DFT results

Si(001)-(2×1):H at an in-plane strain of +3.0%, neutral C atom on Si's site, lateral cell area of 2.51 nm²
functional: rev-vdW-DF2//r2SCAN+rVV10
remark: r2SCAN+rVV10 missed its lab check
segregation energy from the ninth atomic layer to the top atomic layer (negative if favourable): -0.99 eV
segregation energy from the ninth atomic layer to the second atomic layer (negative if favourable): -0.39 eV
segregation energy from the ninth atomic layer to the third atomic layer (between the dimer rows) (negative if favourable): 0.50 eV
segregation energy from the ninth atomic layer to the third atomic layer (under a dimer row) (negative if favourable): -0.60 eV
segregation energy from the ninth atomic layer to the fourth atomic layer (between the dimer rows) (negative if favourable): 0.29 eV
segregation energy from the ninth atomic layer to the fourth atomic layer (under a dimer row) (negative if favourable): -0.42 eV

clean germanium (001) 2×1 surface under an equibiaxial in-plane strain of −3.0%, neutral B atom on Ge's site, lateral cell area of 1.20 nm²
functional: RPBE//r2SCAN+rVV10
remark: r2SCAN+rVV10 missed its lab check
segregation energy from the ninth atomic layer to the top atomic layer (negative if favourable): 0.65 eV
segregation energy from the ninth atomic layer to the second atomic layer (negative if favourable): 0.25 eV
segregation energy from the ninth atomic layer to the third atomic layer (between the dimer rows) (negative if favourable): 0.22 eV
segregation energy from the ninth atomic layer to the third atomic layer (under a dimer row) (negative if favourable): 0.02 eV
segregation energy from the ninth atomic layer to the fourth atomic layer (between the dimer rows) (negative if favourable): 0.17 eV
segregation energy from the ninth atomic layer to the fourth atomic layer (under a dimer row) (negative if favourable): -0.17 eV

clean Si(001)-(2×1) surface, neutral Al atom on Si's site, lateral cell area of 2.36 nm²
functional: HSE06-D3(BJ)//r2SCAN+rVV10
remark: r2SCAN+rVV10 missed its lab check; its electronic state is in doubt; may include the trapping of the dopant's carrier
segregation energy from the ninth atomic layer to the top atomic layer (negative if favourable): -1.46 eV
segregation energy from the ninth atomic layer to the second atomic layer (negative if favourable): -0.89 eV
segregation energy from the ninth atomic layer to the third atomic layer (between the dimer rows) (negative if favourable): -0.68 eV
segregation energy from the ninth atomic layer to the fourth atomic layer (between the dimer rows) (negative if favourable): -0.49 eV
segregation energy from the ninth atomic layer to the sixth atomic layer (negative if favourable): -0.22 eV

clean silicon (001) 2×1 surface under an equibiaxial in-plane strain of −1.5%, neutral Sn atom on Si's site, lateral cell area of 2.29 nm²
functional: HSE06-D3(BJ)//r2SCAN+rVV10
remark: r2SCAN+rVV10 missed its lab check
segregation energy from the ninth atomic layer to the top atomic layer (negative if favourable): -1.00 eV
segregation energy from the ninth atomic layer to the second atomic layer (negative if favourable): -0.26 eV
segregation energy from the ninth atomic layer to the third atomic layer (between the dimer rows) (negative if favourable): -0.30 eV
segregation energy from the ninth atomic layer to the third atomic layer (under a dimer row) (negative if favourable): -0.02 eV
segregation energy from the ninth atomic layer to the fourth atomic layer (between the dimer rows) (negative if favourable): -0.25 eV
segregation energy from the ninth atomic layer to the fourth atomic layer (under a dimer row) (negative if favourable): 0.15 eV

Si(001)-(2×1)-Cl surface, neutral P atom on Si's site, lateral cell area of 2.36 nm²
functional: HSE06-D3(BJ)//r2SCAN+rVV10
remark: r2SCAN+rVV10 missed its lab check; its electronic state is in doubt
segregation energy from the ninth atomic layer to the top atomic layer (negative if favourable): 0.67 eV
segregation energy from the ninth atomic layer to the second atomic layer (negative if favourable): -0.18 eV
segregation energy from the ninth atomic layer to the third atomic layer (between the dimer rows) (negative if favourable): 0.22 eV
segregation energy from the ninth atomic layer to the third atomic layer (under a dimer row) (negative if favourable): -0.27 eV
segregation energy from the ninth atomic layer to the fourth atomic layer (between the dimer rows) (negative if favourable): 0.14 eV
segregation energy from the ninth atomic layer to the fourth atomic layer (under a dimer row) (negative if favourable): -0.13 eV

H-covered Si(001)-2×1, strained by −1.5% in its plane, neutral As atom on Si's site, 2.29 nm² cell
functional: HSE06-D3(BJ)//r2SCAN+rVV10
remark: r2SCAN+rVV10 missed its lab check; its electronic state is in doubt
segregation energy from the ninth atomic layer to the top atomic layer (negative if favourable): 0.44 eV
segregation energy from the ninth atomic layer to the second atomic layer (negative if favourable): 0.07 eV
segregation energy from the ninth atomic layer to the third atomic layer (between the dimer rows) (negative if favourable): 0.19 eV
segregation energy from the ninth atomic layer to the third atomic layer (under a dimer row) (negative if favourable): -0.01 eV
segregation energy from the ninth atomic layer to the fourth atomic layer (between the dimer rows) (negative if favourable): 0.11 eV
segregation energy from the ninth atomic layer to the fourth atomic layer (under a dimer row) (negative if favourable): 0.00 eV

Si(001)-(2×1)-Cl surface, neutral In atom on Si's site, lateral cell area of 2.36 nm²
functional: HSE06-D3(BJ)//r2SCAN+rVV10
remark: r2SCAN+rVV10 missed its lab check; its electronic state is in doubt
segregation energy from the ninth atomic layer to the top atomic layer (negative if favourable): -0.48 eV
segregation energy from the ninth atomic layer to the second atomic layer (negative if favourable): -0.15 eV
segregation energy from the ninth atomic layer to the third atomic layer (between the dimer rows) (negative if favourable): -0.30 eV
segregation energy from the ninth atomic layer to the third atomic layer (under a dimer row) (negative if favourable): 0.12 eV
segregation energy from the ninth atomic layer to the fourth atomic layer (between the dimer rows) (negative if favourable): -0.21 eV
segregation energy from the ninth atomic layer to the fourth atomic layer (under a dimer row) (negative if favourable): 0.15 eV

H-covered Si(001)-2×1, strained by −3.0% in its plane, neutral Ge atom on Si's site, 2.22 nm² cell
functional: RPBE//r2SCAN+rVV10
remark: r2SCAN+rVV10 missed its lab check
segregation energy from the ninth atomic layer to the top atomic layer (negative if favourable): 0.05 eV
segregation energy from the ninth atomic layer to the second atomic layer (negative if favourable): -0.02 eV
segregation energy from the ninth atomic layer to the third atomic layer (between the dimer rows) (negative if favourable): -0.03 eV
segregation energy from the ninth atomic layer to the third atomic layer (under a dimer row) (negative if favourable): 0.02 eV
segregation energy from the ninth atomic layer to the fourth atomic layer (between the dimer rows) (negative if favourable): -0.04 eV
segregation energy from the ninth atomic layer to the fourth atomic layer (under a dimer row) (negative if favourable): 0.04 eV

biaxially strained H-passivated Si(001)-2×1 (ε = −3.0%), neutral Sb atom on Si's site, lateral cell size 2.22 nm²
functional: RPBE//r2SCAN+rVV10
remark: r2SCAN+rVV10 missed its lab check; a state is metallic, and so sensitive to the k-mesh
segregation energy from the ninth atomic layer to the top atomic layer (negative if favourable): 0.28 eV
segregation energy from the ninth atomic layer to the second atomic layer (negative if favourable): 0.02 eV
segregation energy from the ninth atomic layer to the third atomic layer (between the dimer rows) (negative if favourable): 0.00 eV
segregation energy from the ninth atomic layer to the third atomic layer (under a dimer row) (negative if favourable): 0.06 eV
segregation energy from the ninth atomic layer to the fourth atomic layer (between the dimer rows) (negative if favourable): -0.06 eV
segregation energy from the ninth atomic layer to the fourth atomic layer (under a dimer row) (negative if favourable): 0.12 eV